DFT results

According to SevenNet-0 (machine-learned potential), SbFeO$_{2}$F$_{2}$ (C2/c) (+2% biaxial strain in the (100) plane, other dimensions held) has a strain energy per atom of 4.390 meV/atom and an avg. in-plane stress (+ = tension) of 2.442 GPa.

At the r²SCAN level, FeNi$_{2}$Ge (P4/mmm) (+2% biaxial strain in the (001) plane, other dimensions held) (remark: not the ground state; doubtful) shows a strain energy per atom of 9.726 meV/atom and an avg. in-plane stress (+ = tension) of 6.571 GPa.

At the PET-OMat-S (machine-learned potential) level, LaNiSi (I41md) (-4.5% biaxial strain in the (001) plane, other dimensions held) shows a strain energy per atom of 53.84 meV/atom and an avg. in-plane stress (+ = tension) of -10.23 GPa.

According to GGA-PBE, Ge$_{3}$Si$_{3}$N$_{8}$ (Pm) (+2% uniaxial strain along [001]) has a strain energy per atom of 3.530 meV/atom and a longitudinal stress in uniaxial tension (+) or compression (−) of 5.033 GPa.

At the PET-OMAD-S (machine-learned potential) level, HgZnSSe (R3m) (+2% biaxial strain in the (0001) plane, other dimensions held) shows a strain energy per atom of 7.334 meV/atom and an avg. in-plane stress (+ = tension) of 2.389 GPa.

According to rev-vdW-DF2, GeSb$_{2}$SeTe$_{3}$ (R3m) (-2.25% uniaxial strain along [11-20]) has a strain energy per atom of 2.692 meV/atom and a longitudinal stress in uniaxial tension (+) or compression (−) of -1.288 GPa.

At the PBE+D4 level, CdCl2 (R-3m) (+1.5% biaxial strain in the (0001) plane) shows a strain energy per atom of 2.239 meV/atom and an avg. in-plane stress (+ = tension) of 0.937 GPa.

According to GGA-PBEsol, HgTe (P3221) (+1.5% biaxial strain in the (0001) plane) has a strain energy per atom of 1.629 meV/atom and an avg. in-plane stress (+ = tension) of 0.569 GPa.

According to MACE-MPA-0 (machine-learned potential), PbSrHfNbO6 (F-43m) (-0.5% biaxial strain in the (001) plane) has a strain energy per atom of 0.723 meV/atom and an avg. in-plane stress (+ = tension) of -1.649 GPa.

According to optB88-vdW, Ge4SSeTe2 (Pm) (-2.4% biaxial strain parallel to (001)) has a strain energy per atom of 8.721 meV/atom and an avg. in-plane stress (+ = tension) of -2.102 GPa.

At the GFN1-xTB (tight binding) level, rock salt lead selenide (-0.8% biaxial strain in the (001) plane) shows a strain energy per atom of 3.031 meV/atom and an avg. in-plane stress (+ = tension) of -2.378 GPa.

At the SevenNet-l3i5 (machine-learned potential) level, TiCrC2 (R-3m) (-0.8% biaxial strain in the (11-20) plane) shows a strain energy per atom of 1.587 meV/atom and an avg. in-plane stress (+ = tension) of -3.466 GPa.